First-principles data

r2SCAN+rVV10 predicts that the short-circuited TiN(111)/wz-Al0.67Sc0.33N(0001)/TiN(111) heterostructure with each electrode terminated by its Ti plane (8 cation planes thick, ordered alloy with zigzag chains of the rarer cation, rock-salt TiN strained to fit the film, abrupt single-domain model, with Hf in place of all the outermost cations at its top interface, polarized toward the top interface, at the interface that the polarization points toward) (remark: not checked against measurements; the electrode is strained by up to 5.6%; the film reconstructed here) has an areal density of contacts from the film's N to the electrode's Ti of 10.9 per nm², a shortest length of contacts from the film's N to the electrode's Ti of 2.14 Å, a mean length of contacts from the film's N to the electrode's Ti of 2.14 Å, an areal density of contacts from the film's Hf to the electrode's Ti of 43.4 per nm², a shortest length of contacts from the film's Hf to the electrode's Ti of 2.83 Å and a mean length of contacts from the film's Hf to the electrode's Ti of 3.32 Å.